DFT results

## Ce-doped polar orthorhombic Hf0.5Zr0.5O2 (Pca2₁) with Ce on 18.8% of cation sites, no applied stress, one SQS realization with cell contents Hf13Zr13Ce6O64
r²SCAN+rVV10 results
average Born effective charge of Ce: 5.54 e
average Born effective charge of Hf: 5.34 e
average Born effective charge of Zr: 5.42 e
average Born effective charge of O: -2.70 e

## short-circuited Ru(0001)/Hf0.5Zr0.5O2(001)/Ru(0001) capacitor with a polar Pca2_1 film, cation-ordered monodomain film of 8 cation layers, hcp Ru electrodes strained to the film lattice, sharp interfaces, P relative to cubic fluorite
LDA on r²SCAN+rVV10 geometries results
remark: the same calculation in HSE06 missed its lab check; the electrode is strained by up to 5.9%
n-type SBH (polarization away from the interface): 1.79 eV
electron SBH at the interface on the head side of the polarization vector: 1.97 eV
hole injection barrier at the electrode from which the polarization points away: 2.21 eV
hole Schottky barrier height with polarization pointing toward the interface: 2.03 eV

## C1 Si1 in F-43m, lattice C atom given an initial recoil energy, single 27.1 eV recoil event in a 184-atom cell at 0 K, 4-fold Si coordination, launched ~3° from [110] and 33° from the vector to a bonded neighbour, initial line of flight passing 0.2 Å from the C atom 3.1 Å ahead
r²SCAN molecular dynamics results
number of carbon vacancies remaining: 1
number of silicon vacancies remaining: 0.00
number of surviving interstitials, off-site atoms and antisites: 2
N_repl (same-species replacements): 0.00
final PKA displacement: 5.7 Å

## isolated neutral Br–Ir atom pair, lowest electronic state found, relative to the separated-atom limit
scalar-relativistic ωB97M-V results
remark: not checked against measurements
interaction energy ΔE_int at 0.8 Å: 563.0 eV
interaction energy ΔE_int at 0.9 Å: 347.2 eV
interaction energy ΔE_int at 1 Å: 216.5 eV

## bare Pt(111), reaction Ru(chd)(CO)3 → C9H7O3Ru* + H* (by C-H scission; Ru(chd)(CO)3 = tricarbonyl(1,3-cyclohexadiene)ruthenium), 1.07 nm² cell, gas at 10 Pa
transition-state theory on optB88-vdW//r²SCAN+rVV10 results
remark: r2SCAN+rVV10 missed its lab check on sticking probabilities; assumes that the H is carried off; its electronic state is in doubt; other bonds change too; the adsorbed molecule has a nearly broken bond; with estimated vibrations
log10 of the site-normalized net reaction rate in s⁻¹ at 150 °C, with competing channels neglected: 4.2
log10 of the site-normalized net reaction rate in s⁻¹ at 250 °C, with competing channels neglected: 4.1
log10 of the site-normalized net reaction rate in s⁻¹ at 350 °C, with competing channels neglected: 4.1
log10 of the site-normalized net reaction rate in s⁻¹ at 450 °C, with competing channels neglected: 4.1

## CaHfO3 (perovskite), (001) film coherently strained by -1% in plane, P21/m, pseudocubic frame with a ≤ b, monodomain at 0 K and fixed strain
PBEsol results
remark: not checked against measurements
avg. static dielectric constant κ: 28.5
out-of-plane static dielectric constant: 27.3
static dielectric constant along a: 22.3
zero-frequency dielectric constant for E ∥ b: 35.9
static relative permittivity along the c axis: 27.3

## gaseous AsH2(SH), name: (sulfanyl)arsine
ωB97X-D3(BJ) results
ZPE: 0.699 eV
lowest normal-mode frequency (harmonic): 185 cm-1
maximum harmonic wavenumber ν̃_max: 2764 cm-1

## gaseous Sn(iPr)⁻, triplet, anion of: isopropyltin
ωB97M-V//ωB97X-D3(BJ) results
remark: the singlet is spin-contaminated, so the true gap is probably about twice this
electronic energy of the singlet state with respect to the triplet state: 0.17 eV

## gas-phase dissociation Re(O)Me⁻ → ReO + CH3⁻
ωB97M-V//ωB97X-D3(BJ) results
remark: not checked against measurements; a ground state's spin is unsure; lacks the spin-orbit correction
dissociation energy (T = 0 K): 4.39 eV

## gas-phase electron-impact dissociative ionization CF3COOH + e⁻ → CF3CO2⁺ (weakly bound complex) + H + 2e⁻, parent molecule: trifluoroacetic acid
CCSD(T)//ωB97X-D3(BJ) results
thermochemical reaction threshold ΔE(0 K): 12.35 eV

## a free-standing (101) film of 8 cation layers cut from polar orthorhombic (Pca21) Hf0.5Zr0.5O2, polar axis c, Hf and Zr in alternate planes, with 2 H2O taken up on each face and 1 × (H⁺ taken off on the positive face and H⁺ added on the negative face) per 37 Å² cell
r²SCAN+rVV10 results
remark: not checked against measurements
cation interlayer relaxation Δd_1,2 vs. bulk (counted from the P+ surface): -5.7 %
cation interlayer relaxation Δd_2,3 vs. bulk (counted from the P+ surface): 3.3 %
cation interlayer relaxation Δd_3,4 vs. bulk (counted from the P+ surface): -1.6 %
cation interlayer relaxation Δd_4,5 vs. bulk (counted from the P+ surface): 0.6 %
cation interlayer relaxation Δd_5,6 vs. bulk (counted from the P+ surface): -0.6 %
cation interlayer relaxation Δd_6,7 vs. bulk (counted from the P+ surface): 0.6 %

## gaseous SnMe3Br, name: bromotrimethyltin
B2GP-PLYP-D3(BJ)//ωB97X-D3(BJ) results
remark: not checked against measurements
vertical ionization energy: 9.59 eV
adiabatic IP: 9.02 eV
adiabatic EA: 0.27 eV
E(neutral) − E(anion) at the anion's equilibrium geometry: 1.89 eV